Calculated properties

Crystal, Theory, Remark, Diffusion barrier of the Mo interstitial or interstitialcy along [0001] [eV], Diffusion barrier of the Mo interstitial or interstitialcy along [4-510] [eV]
Mo diffusion along the Σ7 (21-30)[0001] symmetric tilt grain boundary in hcp Ru, RPBE, the same calculation in r2SCAN missed its lab check; may depend on the cell's width, 1.17, 3.47